First-principles data

Task: estimate the r²SCAN+rVV10 result for the reaction O-H* + HfCl4 → O-HfCl3* + HCl (first ligand exchange) on amorphous HfO₂ with 6.7 OH/nm² (1.19 nm² cell) (remark: one patch of a glass that a learned potential made).
Answer: Bader charge of the reacting Hf atom at the transition state 2.56 e and Bader charge of the reacting Cl atom at the transition state -0.69 e

Task: estimate the HSE06 result for phosphorus on the oxygen site in α-quartz silica (space group No. 154) (charge +1, spin 1, about C1 symmetry, nucleus: O with 2 Si at 1.59 to 1.62 Å, 3.09 Å from the atom with the most spin) (remark: the ground state is unsure).
Answer: isotropic ¹⁷O HFCC -3.31 MHz, ¹⁷O axial hyperfine parameter b with A∥ = a + 2b -2.86 MHz, e²qQ/h for ¹⁷O -5.35 MHz, quadrupolar asymmetry parameter η_Q 0.29, spin-up minus spin-down electron count in the atom's Voronoi cell 0.037 electrons and s-orbital spin population in the atom's PAW sphere 0.001 electrons

Q: What does PBEsol give for randomly placed Cu atoms on Ir sites in Ir (space group Fm-3m) (2.9 per 100 lattice sites)?
A: The density of states at the Fermi level is 0.90 states/(eV atom).

Task: estimate the HSE06 result for a vacancy in diamond-cubic germanium (space group No. 227) (at the measured lattice, charge -1, spin 1/2, about Cs symmetry, nucleus: Ge with 3 Ge at 2.48 to 2.57 Å, 3.49 Å from the atom with the most spin, mean of 2 alike) (remark: probably depends on the cell's size; sensitive to the k-mesh; the isotropic part lacks core polarization).
Answer: ⁷³Ge Fermi contact hyperfine interaction -19.1 MHz and anisotropic ⁷³Ge hyperfine coupling constant b (A∥ = a + 2b) -1.28 MHz

Q: What does r²SCAN give for an O atom (bonded to 1 Ga and 3 Zn; 3.15 Å from the defect) at interstitial H (charge +1; as a hydroxyl; nearest metals Zn at 2.4 Å, Zn at 2.4 Å, Zn at 2.6 Å, Zn at 2.8 Å and Zn at 2.8 Å) in amorphous gallium-zinc oxide (1:5 Ga:Zn) (remark: not checked against measurements; a learned potential made the glass; includes a lasting rearrangement of the glass; without the cell's charged background, about 0.2 eV higher per unit of positive charge; with the core hole its sign may differ)?
A: The O 1s binding energy shift in the initial-state approximation, relative to the O mean in the pristine film is 0.66 eV and the initial-state chemical shift of the O 1s XPS binding energy from the same atom's defect-free value is 0.40 eV.

Q: What does PBE0-D3(BJ) give for the gas-phase reaction Ag(hfac)(C2H4) → Ag(hfac) + C2H4 (hfac: hexafluoroacetylacetonato)?
A: The d_reactant(Ag-C), leaving ligand is 2.202 Å, the total Wiberg-Mayer bond order to the leaving ligand is 0.65, the net charge on the dissociating ligand in the undissociated reactant from Bader analysis is 0.10 e and the D_e to unrelaxed fragments is 140 kJ/mol.

Task: estimate the rev-vdW-DF2 result for CH3 adsorbed on Ru(0001) precovered with 1.9 (EtCp) per nm² (1.59 nm² cell) (remark: this method missed its lab check on clean surfaces).
Answer: surface binding energy of the adsorbate, E_b (negative if bound) -2.24 eV

Task: estimate the r²SCAN+rVV10 result for one V atom on free-standing monolayer 1H-WSe2 with one W vacancy (remark: not checked against measurements; a trap on the path costs more to leave; from below, a trap on the path costs more to leave; leaving the opening costs more).
Answer: energy barrier for penetration through the sheet from above, measured from the landing site 0.07 eV and E_a for penetration of the sheet from below, from the landing site 0.07 eV

Q: What does transition-state theory on rev-vdW-DF2//r²SCAN+rVV10 give for the reaction O-H* + Ru(tmm)(CO)3 → O-Ru(CO)3(tmm·H)* (Ru(tmm)(CO)3 = tricarbonyl(trimethylenemethane)ruthenium) at a full inhibitor layer of (dimethylamino)trimethylsilane (bound by SiMe3(NMe2) + H* → SiC3H9* + C2H7N; 3.4 per nm²), less one molecule per cell, on amorphous InGaZnO₄ with 6.9 OH/nm² (1.16 nm² cell, gas at 10 Pa) (remark: not checked against measurements; from a constrained structure, not a true saddle; one patch of a glass that a learned potential made; the product can fall back, so it assumes a further step that takes 1 s; the slab has a lower form; the true top may be higher; with estimated vibrations)?
A: The log10(net TOF / s⁻¹) at 150 °C, without competing reactions is -32.4, the log10(net TOF / s⁻¹) at 250 °C, without competing reactions is -28.8 and the log10(net TOF / s⁻¹) at 350 °C, without competing reactions is -26.4.

Q: What does ωB97M-V/SMD//B3LYP-D4 give for the aqueous cleavage of the Si-N bond of Si(NH2)2F-N(SiH3)2 (a cluster model of silicon nitride) by H3PO4 (3 further explicit waters, etchant at 1 mol/L, associative path) (remark: this method missed its lab check)?
A: The electronic complexation energy (reactant complex minus separated reactants) is -60.5 kJ/mol, the electronic energy of TS1 (Si–O bond formation) relative to the isolated reactants is -58.7 kJ/mol, the ΔE_elec of the first intermediate (adduct) vs. separated reactants is -103.2 kJ/mol, the E_el(TS2, 2 H transfers) − E_el(separated reactants) is -80.6 kJ/mol, the relative electronic energy of the second intermediate (adduct, separated reactants set to zero) is -126.2 kJ/mol and the E_el(TS3, Si–O forming) − E_el(separated reactants) is -125.3 kJ/mol.

Q: What does r²SCAN on r²SCAN+rVV10 geometries give for an N atom (bonded to 2 C and Zr, and to Rh of the surface; one of 3 alike) of intact adsorbed ZrCp(NMe2)3 on clean Rh(111) (coverage 1.01 per nm²)?
A: The N Bader charge (ground state) is -1.17 e, the Bader charge on core-ionised N, counting the hole's positive charge is -1.18 e and the core-hole-induced increase in the adsorbate's Bader electron count (overestimates CT) is 0.69.

Task: estimate the vdW-DF2 result for SiMe3(NMe2) adsorbed on bare NiSi(010), in the setting Pnma, whose b is the shortest axis (coverage 0.89 per nm², intact) (remark: not checked against measurements; the thin slab distorts; the surface is metastable, as it has a lower form).
Answer: adsorption energy, negative when adsorption is favourable -0.68 eV

Q: What does HISS give for the N dopant at the O site of amorphous In-Zn-O with cation ratio In:Zn = 5:1 (at an O site originally bonded to Zn at 1.87 Å, Zn at 1.91 Å, In at 2.03 Å, Fermi level at the conduction band minimum, against ½N2 and ½O2) (remark: a learned potential made the glass; not checked against measurements, and a related check on crystals missed; one site in one model)?
A: The E_f (q = +1) is 5.35 eV and the E_f (q = -1) is 4.38 eV.

Q: What does r²SCAN+rVV10 give for the reaction SiH2(g) → SiH2* (addition to dangling bonds; the Si atom bridges the two sites) at neighbouring atoms of two dimers in one row (bare Ge and bare Ge) on clean Si(001)-(2×1) (2.36 nm² cell) (remark: not checked against measurements; a state with two lone dangling bonds may have a lower, spin-polarized form; a structure isn't fully relaxed)?
A: The energy of the product relative to the separated reactants is -3.26 eV.

Q: What does HSE06 (relaxed in HSE06) give for H at an interstitial site in amorphous In-Ga-Zn oxide (In:Ga:Zn = 1:3:2 at. ratio) (remark: a learned potential made the glass; not checked against measurements; some of its traps are shallow in r2SCAN, and may ionise in a larger cell)?
A: The standard deviation σ across sites of the energy of H bound as O–H beside two trapped electrons with respect to hydridic H, both at charge -1 is 0.36 eV.

Q: What does ωB97M-V//PBE0-D3(BJ) in PySCF give for the gas-phase reaction MoCp(CO)2(NO) → MoCp(CO)2 + NO (remark: not checked against measurements; unsure, as CCSD(T) disagrees; a ground state's spin is unsure)?
A: The ΔH_rxn at 298 K is 308.0 kJ/mol.

Task: estimate the rev-vdW-DF2//r²SCAN+rVV10 result for the etch step (*Si)2(*SiF)Si• + SF6(g) → (*Si)2(*SiF)SiF + SF5(g) (the dangling bond taking F from SF6) on Si(100)-(2×1), with one F on each dimer atom (1.18 nm² cell) (remark: not checked against measurements).
Answer: adsorption energy before reaction (negative if bound) -0.22 eV and ΔE_r from isolated reactants to desorbed products -1.52 eV

Q: What does PBE0-D3(BJ) give for the gas-phase reaction Nb(NMe2)5 + H2 → NbH(NMe2)4 + HNMe2 (remark: not checked against measurements)?
A: The enthalpy of activation at 298 K (one step, relative to separated reactants) is 83.2 kJ/mol and the entropy of activation at 298 K and 1 bar (elementary step, from separated reactants) is -112 J/(mol K).

Task: estimate the HSE06 result for the H interstitial at the interface of coherently strained Si₀.₇₅Ge₀.₂₅ on Si(001) (1.3 Å into the Si0.75Ge0.25 from interface 1, bonded to 2 Si at charge +1, bonded to 1 Si at charge -1) (remark: one site in one model; a metastable level; this method missed its lab check).
Answer: defect transition level (0/-1) above E_V of Si₀.₇₅Ge₀.₂₅ 0.34 eV, CTL (0/-1) depth below the Si₀.₇₅Ge₀.₂₅ CBM 0.58 eV, 0/-1 trap level above the silicon valence band edge 0.60 eV and distance of the (0/-1) trap level below E_C of Si 0.53 eV

Task: estimate the r²SCAN result for LaRhGe2 (space group Cmcm) (r2SCAN structure, axes c < a < b).
Answer: Sharvin conductance per unit area through the (001) plane 0.640 ×10¹⁵ S/m², Sharvin conductance per unit area through the (100) plane 0.561 ×10¹⁵ S/m², Sharvin conductance per unit area through the (010) plane 0.260 ×10¹⁵ S/m², Sharvin conductance per unit area through the (110) plane 0.549 ×10¹⁵ S/m², Sharvin conductance per unit area through the (101) plane 0.596 ×10¹⁵ S/m² and Sharvin conductance per unit area through the (011) plane 0.626 ×10¹⁵ S/m²

Q: What does r²SCAN+rVV10 give for F₂ on fluorinated wurtzite ZnO(101̄0), surface F density 11.9 × 10¹⁴ cm⁻² (coverage 0.75 per nm², intact) (remark: not checked against measurements; the surface is metastable, as it has a lower form; at best metastable, as a reacted form is lower in r2SCAN+rVV10)?
A: The adsorption energy, negative when adsorption is favourable is -0.29 eV.

Task: estimate the ωB97X-D3(BJ) result for gaseous MoOCl(NEtMe)⁻ (doublet, anion of: chloro(ethylmethylamido)oxomolybdenum).
Answer: charge on the Mo atom from Hirshfeld population analysis (HPA) 0.26 e, charge on the O atom from Hirshfeld population analysis (HPA) -0.46 e, charge on the Cl atom from Hirshfeld population analysis (HPA) -0.42 e, sum of Hirshfeld atomic charges over the ethylmethylamido ligand -0.38 e, net Hirshfeld spin population at the Mo site 0.89 and net Hirshfeld spin population at the O site -0.01

Task: estimate the scalar-relativistic CCSD(T) result for an isolated Ar⁰–In⁰ atom pair (lowest electronic state found, head-on collision, by centre-of-mass energy) (remark: not checked against measurements).
Answer: minimum internuclear distance at a collision energy of 1000 eV 0.589 Å and minimum internuclear distance at a collision energy of 3000 eV 0.3974 Å

Task: estimate the r²SCAN + Landauer transport result for Ti_Mo at the (112)[11̄0] STGB in C11b MoSi₂ (4.89 solute atoms per nm²) (remark: this method missed its lab check on pure metals' clean boundaries; may not be converged; sensitive to the cell, as the crystal has few channels).
Answer: added area-specific resistance vs. the undoped boundary 15.5 fΩ m², specific resistance (resistance × area) 30.3 fΩ m², mean reflection coefficient for electrons 79.8 % and specific Landauer conductance (per unit area) 0.02632 ×10¹⁵ S/m²

Q: What does HSE06 give for Re on Zr's site in monoclinic ZrO2 (space group P21/c) (in its lowest form at each charge) (remark: the supercell may bias an open shell's anisotropy; not checked against measurements)?
A: The (+1/0) charge transition level above the VBM at -1.5% hydrostatic volume change is 3.097 eV, the (+1/0) charge transition level above the VBM at +1.5% hydrostatic volume change is 2.918 eV, the (+1/0) charge transition level above the VBM at -2% biaxial strain in the (001) plane is 3.134 eV, the (+1/0) charge transition level above the VBM at +2% biaxial strain in the (001) plane is 2.951 eV, the (+1/0) charge transition level above the VBM at -1% strain under uniaxial stress along [100] is 3.055 eV and the (+1/0) charge transition level above the VBM at +1% strain under uniaxial stress along [100] is 2.946 eV.

Task: estimate the r²SCAN on r²SCAN+rVV10 geometries result for a C atom (in C5HF6O2, which has no bond to the surface; bonded to 3 F and C; one of 2 alike) of reacted hexafluoroacetylacetone (enol) (split into C5HF6O2 (with no bond to the surface) and H (on N)) on β-Si3N4(0001) with 6.0 NH2 and 6.0 NH per nm² (coverage 0.67 per nm²) (remark: other products may be lower).
Answer: C Bader charge (ground state) 1.80 e, Bader charge on core-ionised C, counting the hole's positive charge 0.90 e, core-hole-induced increase in the adsorbate's Bader electron count (overestimates CT) 0.06 and initial-state C 1s CLS range over like atoms (max − min) 0.06 eV

Task: estimate the PBEsol result for merenskyite (palladium ditelluride) (r2SCAN structure) (remark: without dispersion, so weakly bound layers or chains may lie too far apart).
Answer: Fermi velocity averaged over the Fermi surface 8.04 ×10⁵ m/s

Task: estimate the LC-ωPBE-D3(BJ)/SMD//B3LYP-D4 with no outer waters result for the reaction [SiO₂(OH)₂]²⁻ + C₂H₄O₃ ⇌ [SiO(C₂H₂O₃)(OH)₂]²⁻ + H₂O in aqueous solution (ligand, in any protonation state: glycolate) (remark: not checked against measurements, and ωB97M-V/SMD's mean absolute error on binding constants is 8.1 log units).
Answer: log K value for the reaction at 25 °C 15.4

Q: What does r²SCAN-D4//ωB97X-D3(BJ) (ωB97X-V for some structures) give for gas-phase ligand exchange between WOCl₄ and AlH₃ to form WH(O)Cl₃ and AlH₂Cl (remark: not checked against measurements)?
A: The enthalpy of the singlet transition state for step 2 of 2 relative to the separated reactants at 298 K is -77.1 kJ/mol.

Q: What does PBEsol give for 4-atom Au cluster on the Al(111) surface (lowest form found, unreacted with the surface) (remark: the same calculation in r2SCAN+rVV10 missed its lab check; a larger cell may hold a lower, longer shape)?
A: The E_b/n relative to isolated adatoms (positive = attractive) is 0.15 eV, the adatom detachment energy (one atom, final state an isolated adatom) is 0.17 eV, the ΔE per atom relative to bulk metal is -0.19 eV, the cohesive energy per atom of the adsorbed cluster, including its bonding to the surface, vs. free atoms (positive = bound) is 3.92 eV and the energy required to break up into separate 2- and 2-atom clusters on the surface is 0.20 eV.

Task: estimate the LC-ωPBE-D3(BJ)/SMD//B3LYP-D4 with no outer waters result for the reaction of [Fe(H₂O)₆]³⁺ with C₃H₁₀N₂ in water to yield [Fe(C₃H₁₁N₂)(OH)(H₂O)₄]³⁺ and H₂O (ligand, in any protonation state: 1,3-diaminopropane) (remark: the same calculation in ωB97M-V/SMD missed its lab check; the method's mean absolute error on like measurements is 8.8 log units).
Answer: log10 of the association constant at 25 °C 22.2

Q: What does r²SCAN give for an In atom (bonded to 6 O; 3.13 Å from the defect) at interstitial H (charge -1; as H on metal; nearest metals Zn at 1.6 Å, Ga at 1.8 Å, In at 3.1 Å, Ga at 3.2 Å and Ga at 3.2 Å) in amorphous In-Ga-Zn oxide (In:Ga:Zn = 1:2:1) (remark: not checked against measurements; a learned potential made the glass; usually not the lowest form at this charge; without the cell's charged background, about 0.2 eV higher per unit of positive charge; with the core hole its sign may differ)?
A: The In 1s binding energy shift in the initial-state approximation, relative to the In mean in the pristine film is -0.12 eV and the initial-state chemical shift of the In 1s XPS binding energy from the same atom's defect-free value is -0.08 eV.